* AlN(10-10) surface without adsorbates, neutral Ga atom on Al's site, lateral cell area of 1.23 nm²: RPBE//r²SCAN+rVV10 (remark: r2SCAN+rVV10 missed its lab check) E(top layer) − E(layer 6) -0.41 eV, total-energy difference E_2nd layer − E_6th layer 0.05 eV, E_seg(6→3), negative = favourable -0.03 eV, segregation energy from the sixth to the fourth atomic layer, negative if favourable -0.01 eV
* GaAs(110) surface without adsorbates, neutral Al atom on Ga's site, lateral cell area of 1.35 nm²: rev-vdW-DF2//r²SCAN+rVV10 (remark: r2SCAN+rVV10 missed its lab check) E(top layer) − E(layer 6) 0.23 eV, total-energy difference E_2nd layer − E_6th layer -0.01 eV, E_seg(6→3), negative = favourable 0.01 eV, segregation energy from the sixth to the fourth atomic layer, negative if favourable 0.00 eV